DFT results

With r2SCAN, we obtain for Cu$_2$WSe$_4$ (copper tungsten selenide) (space group I$\bar{4}$2m, no. 121) a V/N of 25 A^3/atom. With r2SCAN, we obtain for NaEr$_2$Hg$_6$ (space group P6/mmm, no. 191) a ρ of 12.43 g/cc, a decomposition energy ΔE$_d$ (compound minus competing phases) of 32 meV per atom and a N(E$_F$) of 0.62 per eV per atom. With r2SCAN, from the Fermi surface, we obtain for La2CI (space group P63/mmc) an average plasma frequency of 2.80 eV. With r2SCAN, we obtain for BaZn$_5$ (space group P6/mmm, no. 191) a magnetization M of 0.0 μ_B/atom.